DFT results

Within r2SCAN, iridium replacing aluminum (IrAl) in Al$_7$BN$_8$ (space group Cm, monoclinic) (ordered alloy, Wyckoff position 4b, coordinated by 4 N at an average distance of 1.90 Å) is found to have a Bader charge of the Ir atom (defect charge +3) of 1.47 e, a Bader charge of the Ir atom (defect charge +2) of 1.27 e, a Bader charge of the Ir atom (defect charge +1) of 1.02 e, a Bader charge of the Ir atom (defect charge -1) of 0.34 e, a Bader charge of the Ir atom (defect charge -2) of -0.18 e and a Bader charge of the Ir atom (defect charge -3) of -0.69 e. Ir on the Bi site in Aurivillius-phase SrBi$_{2}$Ta$_{2}$O$_{9}$ (space group Cmc2$_{1}$) was studied in r2SCAN, where its Bader charge of the Ir atom (defect charge +6) equals 2.49 e, its Bader charge of the Ir atom (defect charge +2) equals 1.96 e, its Bader charge of the Ir atom (defect charge +1) equals 1.75 e, its Bader charge of the Ir atom (defect charge 0) equals 1.45 e, its Bader charge of the Ir atom (defect charge -1) equals 1.01 e and its Bader charge of the Ir atom (defect charge -2) equals 0.67 e. Within r2SCAN, Ir on Al's site in GaAl3P4 (space group P-43m) (an ordered alloy) is found to have a Bader charge of the Ir atom (defect charge +2) of -0.14 e and a Bader charge of the Ir atom (defect charge +1) of -0.13 e.